First-principles data

| Crystal | Symmetry | System | Method | Formation energy [eV] |
|---|---|---|---|---|
| TlCu4S3 | #123 | neutral sulfur antisite on the thallium site, 32 atoms per supercell, pure elements as reference | r²SCAN | 1.92 |
| defect stannite zinc gallium selenide | - | neutral interstitial gallium, 35 atoms per supercell, pure elements as reference | r2SCAN+D3(BJ) | 2.90 |